Simulation summary

Compound & Space group & System & Functional & Remark & Si-29 contact hyperfine constant [MHz] & Axial component b of the ²⁹Si hyperfine tensor (A∥ = a + 2b) [MHz] \\
\hline
4H-silicon carbide & - & $\mathrm{Ca_{Si}}$, 4H polytype, charge 0, spin 1, on the quasi-cubic site of Si, about Cs symmetry, nucleus: Si with 4 C at 1.86 to 1.91 Å, 1.86 Å from the atom with the most spin, mean of 4 alike & HSE06 hybrid DFT & the isotropic part lacks core polarization & 14.2 & 0.26 \\
beta-silicon nitride & - & $\mathrm{Pd_{Si}}$, charge 0, spin 1, about C1 symmetry, nucleus: Si with 4 N at 1.69 to 1.74 Å, 3.1 Å from the atom with the most spin & PBEsol on HSE06 geometries & the ground state is unsure; the isotropic part lacks core polarization & -4.80 & -0.72 \\
c-silicon & - & $\mathrm{Au_{Si}}$–$\mathrm{Sn_{Si}}$ center, charge 0, spin 1/2, about Cs symmetry, nucleus: Si with 4 Si at 2.35 to 2.37 Å, 2.36 Å from the atom with the most spin, mean of 2 alike & PBEsol on HSE06 geometries & the isotropic part lacks core polarization & -11.4 & -3.55 \\
HfSiO4 & I41/amd & Ti on Hf's site next to interstitial H, charge 0, spin 1/2, about C1 symmetry, nucleus: Si with 4 O at 1.60 to 1.69 Å, 3.86 Å from the atom with the most spin & HSE06 hybrid DFT & the isotropic part lacks core polarization & -1.47 & -0.34 \\
α-quartz SiO2 & P3221 & Al on Si's site next to S on O's site, charge 0, spin 1/2, about C1 symmetry, nucleus: Si with 3 O at 1.59 to 1.60 Å and 1 S at 2.12 Å, 2.12 Å from the atom with the most spin & HSE06 hybrid DFT & the isotropic part lacks core polarization & 25.4 & 0.53 \\
Si2N2O & Cmc21 & vanadium (V, which isn't a vacancy) on Si's site, charge 0, spin 1/2, about C1 symmetry, nucleus: Si with 1 O at 1.62 Å and 3 N at 1.71 to 1.73 Å, 3.16 Å from the atom with the most spin & HSE06 hybrid DFT & the isotropic part lacks core polarization & -22.5 & -1.53 \\